Computed values

compound; case; functional; remark; result
non-crystalline HfO2 with 6.7 surface OH groups per square nanometer; "reaction O-H* + Hf(MeCp)2Me(OMe) → O-Hf(MeCp)2Me* + MeOH (Hf(MeCp)2Me(OMe) = methoxo(methyl)bis(methylcyclopentadienyl)hafnium) at a full inhibitor layer of ethanol (bound by EtOH + OH* → C2H5O* + H2O; 5.9 per nm²), 1.19 nm² surface unit cell, gas-phase pressure of 10 Pa"; transition-state theory on HSE06-D3(BJ)//r2SCAN+rVV10; "not checked against measurements; a surface atom is drawn up, over an unknown barrier; an unconfirmed saddle; one patch of a glass that a learned potential made; with estimated vibrations"; "activation energy for reaction out of the adsorbed state from the Arrhenius equation at 250 °C 2.99 eV; log10(k/s⁻¹) from the adsorbed state at 250 °C -17.9; base-10 logarithm of the reverse rate coefficient in s⁻¹ at 250 °C 4.3; log10 of the reactive sticking coefficient at 250 °C -29.0"
Si-H-terminated α-cristobalite SiO2(101) (4.9 groups/nm²); reaction Si-H* + Mo(PhEt)2 → Si-Mo(PhEt)(PhEt·H)* (Mo(PhEt)2 = bis(ethylbenzene)molybdenum), 1.63 nm² surface unit cell, gas-phase pressure of 10 Pa; transition-state theory on rev-vdW-DF2//r2SCAN+rVV10; "this method missed its lab check on sticking probabilities; a lower path may exist; the saddle may be that of another motion; with estimated vibrations"; "activation energy for reaction out of the adsorbed state from the Arrhenius equation at 250 °C 1.69 eV; log10(k/s⁻¹) from the adsorbed state at 250 °C -2.4; base-10 logarithm of the per-site forward rate in s⁻¹ at 250 °C, assuming no reverse reaction -12.2"
bare Cu(111); "reaction [C8H18O3P]* + Ru(tmm)(CO)3 → [C8H18O3P]Ru(tmm)(CO)2* + CO (Ru(tmm)(CO)3 = tricarbonyl(trimethylenemethane)ruthenium) at a full inhibitor layer of octylphosphonic acid (bound by OctPO3H2 → PC8H18O3* + ½ H2; 5.4 per nm²), less one molecule per cell,, 1.48 nm² cell, gas at 10 Pa"; transition-state theory on rev-vdW-DF2//r2SCAN+rVV10; "not checked against measurements; from a constrained structure, not a true saddle; its electronic state is in doubt; the reference layer relaxed to a lower form; with estimated vibrations"; "activation energy for reaction out of the adsorbed state from the Arrhenius equation at 250 °C 4.24 eV; log10(k/s⁻¹) from the adsorbed state at 250 °C -28.3; log10 of the reactive sticking coefficient at 250 °C -43.7"
H-terminated Si0.5Ge0.5(100)-(2×1) (one H per dimer atom); reaction Si-H* + MoO2Cl2 → Si-(MoO2Cl2·H)*, 1.22 nm² surface unit cell, gas-phase pressure of 10 Pa; transition-state theory on HSE06-D3(BJ)//r2SCAN+rVV10; "r2SCAN+rVV10 missed its lab check on sticking probabilities; one random arrangement of the alloy; with estimated vibrations"; "activation energy for reaction out of the adsorbed state from the Arrhenius equation at 250 °C 0.66 eV; log10(k/s⁻¹) from the adsorbed state at 250 °C 5.8; base-10 logarithm of the reverse rate coefficient in s⁻¹ at 250 °C 4.6; base-10 logarithm of the per-site forward rate in s⁻¹ at 250 °C, assuming no reverse reaction -1.2"
bare CoSi2(111), ending in a Si-Co-Si trilayer; "reaction Ru(tmm)(CO)3 → Ru(tmm)(CO)2* + CO* (Ru(tmm)(CO)3 = tricarbonyl(trimethylenemethane)ruthenium) at a full inhibitor layer of aniline (bound by aniline → C6H6N* + H*; 3.6 per nm²), 1.10 nm² cell, gas at 10 Pa"; transition-state theory on optB88-vdW//r2SCAN+rVV10; "not checked against measurements; a structure isn't fully relaxed; an upper limit; from a constrained structure, not a true saddle; the true top may be higher; with estimated vibrations"; "activation energy for reaction out of the adsorbed state from the Arrhenius equation at 250 °C 2.32 eV; log10(k/s⁻¹) from the adsorbed state at 250 °C -11.7; log10 of the reactive sticking coefficient at 250 °C -22.9"
bare tetragonal W2N(001) in the β-Mo2N structure; "reaction MoO2Cl2 → MoO2Cl* + Cl* at a full inhibitor layer of (dimethylamino)trimethylsilane (bound by SiMe3(NMe2) → SiC5H14N* + ½ H2; 2.0 per nm²), 1.46 nm² surface unit cell, gas-phase pressure of 10 Pa"; transition-state theory on optB88-vdW//r2SCAN+rVV10; "not checked against measurements; from a constrained structure, not a true saddle; its electronic state is in doubt; the slab has a lower form; with estimated vibrations"; "activation energy for reaction out of the adsorbed state from the Arrhenius equation at 400 °C 1.11 eV; log10(k/s⁻¹) from the adsorbed state at 400 °C 4.9; base-10 logarithm of the reverse rate coefficient in s⁻¹ at 400 °C 5.4; base-10 logarithm of the per-site forward rate in s⁻¹ at 400 °C, assuming no reverse reaction 4.1"
W(110)-(2×1)-O (0.5 ML, threefold hollow sites); "reaction [C4H9S]* + MoCl5 → Cl* + [C4H9S]MoCl4* at a full inhibitor layer of butanethiol (bound by BuSH → C4H9S* + ½ H2; 5.3 per nm²), less one molecule per cell,, 1.70 nm² surface unit cell, gas-phase pressure of 10 Pa"; transition-state theory on r2SCAN+rVV10; "not checked against measurements; each molecule is taken to wait as the bound ion; from a constrained structure, not a true saddle; the adsorbed precursor is ionized, so this holds only at about one per cell; the reference layer relaxed to a lower form; the top may be a constrained point on the way into the layer; with estimated vibrations"; "activation energy for reaction out of the adsorbed state from the Arrhenius equation at 400 °C 0.40 eV; base-10 logarithm of the Arrhenius A factor for reaction from the adsorbed precursor state in s⁻¹ at 400 °C 12.4; log10(k/s⁻¹) from the adsorbed state at 400 °C 9.4; base-10 logarithm of the per-site forward rate in s⁻¹ at 400 °C, assuming no reverse reaction 4.1"
bare TiN(100); "reaction [C2H4S2]H* + MoO2Cl2 → [C2H4S2]MoO2Cl* + HCl at a full inhibitor layer of 1,2-ethanedithiol (bound by ethanedithiol → C2H5S2* + ½ H2; 3.4 per nm²), 1.78 nm² cell, gas at 10 Pa"; transition-state theory on rev-vdW-DF2//r2SCAN+rVV10; "not checked against measurements; a higher saddle may lie on the way; an unconfirmed saddle; the reference layer relaxed to a lower form; with estimated vibrations"; "activation energy for reaction out of the adsorbed state from the Arrhenius equation at 400 °C 0.79 eV; log10(k/s⁻¹) from the adsorbed state at 400 °C 7.3; log10 of the reactive sticking coefficient at 400 °C -1.1"
hydroxylated hexagonal La2O3(0001) (10.0 OH/nm²); "reaction [C6H6N]* + MoO2Cl2 → Cl* + [C6H6N]MoO2Cl at a full inhibitor layer of aniline (bound by aniline + OH* → C6H6N* + H2O; 3.3 per nm²), less one molecule per cell,, 1.20 nm² surface unit cell, gas-phase pressure of 10 Pa"; transition-state theory on optB88-vdW//r2SCAN+rVV10; "not checked against measurements; from a constrained structure, not a true saddle; the products lie above the transition state; the slab has a lower form; the surface has many forms, and lower ones may exist; with estimated vibrations"; "activation energy for reaction out of the adsorbed state from the Arrhenius equation at 400 °C 0.33 eV; log10(k/s⁻¹) from the adsorbed state at 400 °C 10.7; log10 of the reactive sticking coefficient at 400 °C 0.0"
bare platinum(111); "reaction C6H15O3Si* + H2 → Si(nPr)(OMe)3 + H* at a full inhibitor layer of trimethoxy(propyl)silane (bound by Si(nPr)(OMe)3 → SiC6H15O3* + ½ H2; 1.8 per nm²), 1.67 nm² surface unit cell, gas-phase pressure of 10 Pa"; transition-state theory on rev-vdW-DF2//r2SCAN+rVV10; "r2SCAN+rVV10 missed its lab check on layers' densities and losses; the saddle may be that of another motion"; "activation energy for reaction out of the adsorbed state from the Arrhenius equation at 250 °C 0.23 eV; log10(k/s⁻¹) from the adsorbed state at 250 °C 9.5; base-10 logarithm of the reverse rate coefficient in s⁻¹ at 250 °C 3.4; log10 of the reactive sticking coefficient at 250 °C -4.3"
amorphous Ta2O5 with 4.7 OH per nm²; "reaction Ru(PhEt)(Et-chd) → RuC8H12* + C8H10* (and then C8H10 leaves to the gas; Ru(PhEt)(Et-chd) = (1-ethyl-1,4-cyclohexadiene)(ethylbenzene)ruthenium), 1.27 nm² cell, gas at 10 Pa"; transition-state theory on rev-vdW-DF2//r2SCAN+rVV10; "this method missed its lab check on sticking probabilities; a lower path may exist; crowded by its periodic images; one patch of a glass that a learned potential made; the saddle may be that of another motion; the slab has a lower form"; "activation energy for reaction out of the adsorbed state from the Arrhenius equation at 250 °C 1.69 eV; log10(k/s⁻¹) from the adsorbed state at 250 °C -2.7; base-10 logarithm of the reverse rate coefficient in s⁻¹ at 250 °C 8.1; log10 of the reactive sticking coefficient at 250 °C -10.4"
bare Mo(110); "reaction InCp → C5H4In* + H* (by C-H scission; InCp = (cyclopentadienyl)indium) at a full inhibitor layer of butanethiol (bound by BuSH → C4H9S* + ½ H2; 5.9 per nm²), less one molecule per cell,, 1.54 nm² cell, gas at 10 Pa"; transition-state theory on optB88-vdW//r2SCAN+rVV10; "not checked against measurements; from a constrained structure, not a true saddle; the top may be a constrained point on the way into the layer; with estimated vibrations"; "activation energy for reaction out of the adsorbed state from the Arrhenius equation at 250 °C 0.71 eV; log10(k/s⁻¹) from the adsorbed state at 250 °C 5.2; base-10 logarithm of the reverse rate coefficient in s⁻¹ at 250 °C 1.7; log10 of the reactive sticking coefficient at 250 °C -7.5"
hydroxylated monoclinic ZrO2(-111), with 4.5 bridging OH per nm², carrying the product of O-H* + MoCp2H2 → O-MoH2(C5H5)* + CpH; reaction MoH2(C5H5)* + H2 → MoH3* + CpH, 1.33 nm² surface unit cell, gas-phase pressure of 10 Pa; transition-state theory on HSE06-D3(BJ)//r2SCAN+rVV10; "not checked against measurements; the saddle covers only part of the step"; "activation energy for reaction out of the adsorbed state from the Arrhenius equation at 250 °C 0.54 eV; log10(k/s⁻¹) from the adsorbed state at 250 °C 5.2; base-10 logarithm of the reverse rate coefficient in s⁻¹ at 250 °C 10.5; log10 of the reactive sticking coefficient at 250 °C -14.2"
a-Al2O3 (7.2 OH/nm²) bearing O-Mo(PhEt)(PhEt·H)* formed by O-H* + Mo(PhEt)2 → O-Mo(PhEt)(PhEt·H)*; reaction Mo(PhEt)(PhEt·H)* + H2 → MoH(PhEt)* + PhEt·H2, 2.22 nm² surface unit cell, gas-phase pressure of 10 Pa; transition-state theory on optB88-vdW//r2SCAN+rVV10; "not checked against measurements; a lower path may exist; a spin crossing wasn't calculated; a structure isn't fully relaxed; an unconfirmed saddle; its electronic state is in doubt; one patch of a glass that a learned potential made; the saddle may be that of another motion; the slab has a lower form; with estimated vibrations"; "activation energy for reaction out of the adsorbed state from the Arrhenius equation at 250 °C 1.37 eV; log10(k/s⁻¹) from the adsorbed state at 250 °C -1.3; base-10 logarithm of the reverse rate coefficient in s⁻¹ at 250 °C 9.7; log10 of the reactive sticking coefficient at 250 °C -16.3"
bare ruthenium(0001); "reaction [C4H9S]* + TaCl5 → Cl* + [C4H9S]TaCl4 at a full inhibitor layer of butanethiol (bound by BuSH → C4H9S* + ½ H2; 5.7 per nm²), 1.57 nm² surface unit cell, gas-phase pressure of 10 Pa"; transition-state theory on rev-vdW-DF2//r2SCAN+rVV10; "not checked against measurements; from a constrained structure, not a true saddle; the top may be a constrained point on the way into the layer; with estimated vibrations"; "activation energy for reaction out of the adsorbed state from the Arrhenius equation at 400 °C 2.43 eV; log10(k/s⁻¹) from the adsorbed state at 400 °C -6.3; log10 of the reactive sticking coefficient at 400 °C -19.7"
bare cobalt(0001); "reaction [C4H9S]* + CoCp2 → C5H5* + [C4H9S]Co(C5H5) (CoCp2 = bis(cyclopentadienyl)cobalt) at a full inhibitor layer of butanethiol (bound by BuSH → C4H9S* + ½ H2; 6.1 per nm²), 1.47 nm² surface unit cell, gas-phase pressure of 10 Pa"; transition-state theory on r2SCAN+rVV10; "not checked against measurements; a structure isn't fully relaxed; an inhibitor lifts off the surface, over an unknown barrier; from a constrained structure, not a true saddle; with estimated vibrations"; "activation energy for reaction out of the adsorbed state from the Arrhenius equation at 250 °C 4.10 eV; base-10 logarithm of the Arrhenius A factor for reaction from the adsorbed precursor state in s⁻¹ at 250 °C 11.2; log10(k/s⁻¹) from the adsorbed state at 250 °C -28.3; log10 of the reactive sticking coefficient at 250 °C -42.5"